With r²SCAN, we obtain for monoclinic Ta5Mo3 (space group No. 12) a hyperbolic bandwidth of 0.00 eV and a mean imaginary part of the interband dielectric function from 800 to 2500 nm of 40. With r²SCAN, we obtain for rhombohedral LaRh4Se8 (space group No. 166) a zz component of the La electric-field-gradient tensor in its principal axis system of 0.35 ×10²¹ V/m², an EFG asymmetry parameter η at the La site of 0.00, an unsigned quadrupole coupling constant (QCC) of La of 1.73 MHz and a highest NQR transition frequency for La of 0.371 MHz. With r²SCAN, we obtain for tetragonal LaMg2Ge (space group No. 123) a free-carrier plasma frequency of 4.89 eV, a square root of the mean-square Fermi velocity of 7.48 ×10⁵ m/s, a ρ0 × λ of 15.9 ×10⁻¹⁶ Ω m², a minimum unscreened plasma frequency of 4.87 eV, a ħω_p (max) of 4.91 eV and a ρ0λ along the best axis of 15.6 ×10⁻¹⁶ Ω m². With r²SCAN, we obtain for monoclinic Ba3In4Al2 (space group No. 12) a 400–700 nm absorption cross section per volume of a sphere in water in the small-particle limit of 15 μm²/μm³ and a 700–1350 nm absorption cross section per volume of a sphere in water in the small-particle limit of 7.1 μm²/μm³. Calculations on (H3O)BePO4 (space group Pna21) with r²SCAN yield an avg. Bader charge (Be) of 1.78 e, an avg. Bader charge (H) of 0.67 e, an avg. Bader charge (P) of 3.91 e and an avg. Bader charge (O) of -1.54 e. With r²SCAN, we obtain for hexagonal Ti2FeGa3 (space group No. 194) a net magnetization of 0.00 Bohr magnetons per atom. Calculations on ZnMnGe2O6 (space group C2/c) with r2SCAN+U yield a d ln μ/d ln V of the magnetic moment μ of 0.02 and an incompressibility K of 70.7 GPa. With r²SCAN, we obtain for orthorhombic Sr2Zn3Al (space group No. 69) an imaginary part of the dielectric constant due to interband transitions at 0.5 eV of 86, an imaginary part of the dielectric constant due to interband transitions at 0.75 eV of 33, an imaginary part of the dielectric constant due to interband transitions at 1 eV of 28, an imaginary part of the dielectric constant due to interband transitions at 1.25 eV of 23, an imaginary part of the dielectric constant due to interband transitions at 1.5 eV of 16 and an imaginary part of the dielectric constant due to interband transitions at 2 eV of 4.3. With r²SCAN, we obtain for tetragonal Hf5MnZn4 (space group No. 123) an average Bader volume per Hf atom of 16.0 Å³, an average Bader volume per Mn atom of 17.9 Å³ and an average Bader volume per Zn atom of 18.7 Å³. Calculations on tetragonal LaIrGeO (space group No. 129) with r²SCAN yield a volume per atom of 18.5 Å³/atom. Calculations on Ag3ZnF7 (space group Cm) with r²SCAN yield an E_f of -1.58 eV per atom. Calculations on hexagonal Sm5Si3C (space group No. 193) with r²SCAN yield a shortest Sm–C distance of 2.54 Å and a shortest Sm–Si distance of 3.09 Å. Calculations on monoclinic Mg2AgAu3 (space group No. 12) with r²SCAN yield a computed band gap with SOC of 0.00 eV. Calculations on trigonal SrCdCoF6 (space group No. 163) with HSE06 yield a computed energy gap of 4.32 eV. Calculations on orthorhombic Ba2RhIn (space group No. 38) with r²SCAN yield a zz component of the Rh electric-field-gradient tensor in its principal axis system of 4.97 ×10²¹ V/m², an EFG asymmetry parameter η at the Rh site of 0.93, a zz component of the In electric-field-gradient tensor in its principal axis system of 13.9 ×10²¹ V/m², an EFG asymmetry parameter η at the In site of 0.22, an unsigned quadrupole coupling constant (QCC) of In of 260 MHz and a highest NQR transition frequency for In of 43.2 MHz. Calculations on monoclinic C32H20Cl4Cu2N2O8 (space group No. 12) with r2SCAN+rVV10 yield a zz component of the N electric-field-gradient tensor in its principal axis system of -8.79 ×10²¹ V/m², an EFG asymmetry parameter η at the N site of 0.44, an unsigned quadrupole coupling constant (QCC) of N of 4.35 MHz, a highest NQR transition frequency for N of 3.74 MHz, a zz component of the Cu electric-field-gradient tensor in its principal axis system of -17.9 ×10²¹ V/m² and an EFG asymmetry parameter η at the Cu site of 0.08.